Simulation summary

Calculations on diffusion of the Si vacancy along the (103)[010] symmetric tilt grain boundary in C11b WSi2 with DFT-PBEsol (remark: not checked against measurements) yield an energy of the defect at the boundary minus that of the same defect in bulk WSi2 of -1.54 eV.

With DFT-PBEsol, we obtain for diffusion of the Si vacancy along the coincidence interface of tetragonal WSi2(110) with N-terminated TiN(111) (matched at 4:9 surface cells, rotated by 0.2°, TiN strained by 1.2% and 0.4%) (remark: the same calculation in r2SCAN missed its lab check; an idealized interface) an energy of the defect at the boundary minus that of the same defect in bulk WSi2 of -0.88 eV.